Computed values

- Ba4Ge3O10 [I4/mmm]: MACE-MPA-0 (machine-learned potential) energy of formation -2.30 eV/atom
- LaPd4Pt [Cmmm]: HSE06 energy of formation -0.75 eV/atom